Simulation summary

According to GGA-PBE, TiGeO4 (space group Cmmm, orthorhombic) has a reciprocal of the direction-averaged inverse hole effective mass of 1.767 mₑ. According to revPBE, Sn2SiGe3N8 (space group Pm) (remark: doubtful) has a reciprocal of the direction-averaged inverse hole effective mass of 5.155 mₑ. At the non-SCC DFTB+LJ (tight binding) level, a 2D form of BN (space group P-6m2, hexagonal) (4 monolayers) shows a reciprocal of the direction-averaged inverse hole effective mass of 0.655 mₑ. According to GGA-PBEsol, PdPtSe2S2 (space group P-1, triclinic) has a reciprocal of the direction-averaged inverse hole effective mass of 0.673 mₑ and an excess enthalpy over a mechanical mixture of P21/c PdSeS and P21/c PtSeS of 0.864 meV/atom. According to GGA-PBE, HfTiZr2Si4O16 (space group C2) has a reciprocal of the direction-averaged inverse hole effective mass of 1.578 mₑ, a VRH shear modulus G of 92.66 GPa, a Young's modulus (Voigt–Reuss–Hill average) of 243.2 GPa, a Γ-point frequency of the computational cell's topmost phonon branch of 887.4 cm-1 and an excess enthalpy over a mechanical mixture of I-4 HfZrSi2O8 and I-4 TiZrSi2O8 of 3.241 meV/atom. At the rSCAN level, CuAgAl2S4 (space group I-4, tetragonal) shows a reciprocal of the direction-averaged inverse hole effective mass of 1.051 mₑ. According to GGA-PBEsol, SiGe5N8 (space group R-3m) has a reciprocal of the direction-averaged inverse hole effective mass of 0.762 mₑ and an excess enthalpy over a mechanical mixture of Fd-3m Si3N4 and Fd-3m Ge3N4 of 1.038 meV/atom. According to LDA, SnSiO4 (space group Immm) has a reciprocal of the direction-averaged inverse hole effective mass of 1.594 mₑ. At the GGA-PBE level, Cu4SO (space group P-43m) shows a reciprocal of the direction-averaged inverse hole effective mass of 0.440 mₑ, a VRH shear modulus G of 4.33 GPa, a Young's modulus (Voigt–Reuss–Hill average) of 12.76 GPa, an elastic constant C11 of 93.53 GPa, an elastic constant C12 of 81.64 GPa and an elastic constant C44 of 3.49 GPa. At the GGA-PBE level, Sc2GaAlS6 (space group R3, rhombohedral) shows a reciprocal of the direction-averaged inverse hole effective mass of 0.673 mₑ. At the PBE+D3(BJ) level, a 2D form of MoW2S6 (space group Cm, monoclinic) (2 monolayers) shows a reciprocal of the direction-averaged inverse hole effective mass of 1.055 mₑ. At the LAK level, Cs2PO3F (space group Pnma, orthorhombic) (remark: doubtful) shows a reciprocal of the direction-averaged inverse hole effective mass of 6.687 mₑ. According to GGA-PBEsol, La2SeO6 (space group C2/c, monoclinic) (remark: doubtful) has a reciprocal of the direction-averaged inverse hole effective mass of 3.073 mₑ. At the LDA level, MoSSe (space group Cm, monoclinic) shows a reciprocal of the direction-averaged inverse hole effective mass of 0.831 mₑ. At the LDA level, a 2D form of InGaSe2 (space group R3m, rhombohedral) (1 ML) shows a reciprocal of the direction-averaged inverse hole effective mass of 3.441 mₑ. According to LDA, BaSc2HfO6 (space group Pmc21, orthorhombic) has a reciprocal of the direction-averaged inverse hole effective mass of 1.520 mₑ. At the LDA level, InGaAl2Sb4 (space group Cm, monoclinic) (remark: doubtful: the gap is so narrow that the bands may be inverted) shows a reciprocal of the direction-averaged inverse hole effective mass of 0.060 mₑ. At the rev-vdW-DF2 level, a 2D form of HfSn2S5Se (space group Cm, monoclinic) (1 ML) shows a reciprocal of the direction-averaged inverse hole effective mass of 0.369 mₑ. At the GGA-PBE level, Ba6N2BiSb (space group P-6m2, hexagonal) shows a reciprocal of the direction-averaged inverse hole effective mass of 0.207 mₑ, a VRH shear modulus G of 10.43 GPa, a Young's modulus (Voigt–Reuss–Hill average) of 27.61 GPa, a Γ-point frequency of the computational cell's topmost phonon branch of 425.3 cm-1 and an excess enthalpy over a mechanical mixture of P63/mmc Ba3NSb and P63/mmc Ba3NBi of 0.903 meV/atom. According to SCAN, GeSi3O8 (space group C2, monoclinic) has a reciprocal of the direction-averaged inverse hole effective mass of 2.414 mₑ. According to LDA, BiSbSeTe2 (space group R3m, rhombohedral) (remark: doubtful: the gap is so narrow that the bands may be inverted) has a reciprocal of the direction-averaged inverse hole effective mass of 0.091 mₑ. According to PBE+D3(BJ), WSSe (space group Cm, monoclinic) has a reciprocal of the direction-averaged inverse hole effective mass of 0.746 mₑ. At the rev-vdW-DF2 level, cation-ordered wurtzite Zn3WN4 shows a reciprocal of the direction-averaged inverse hole effective mass of 1.408 mₑ. At the rev-vdW-DF2 level, a sheet of H5As3O10 (space group P-1) (1 layer) shows a reciprocal of the direction-averaged inverse hole effective mass of 4.026 mₑ.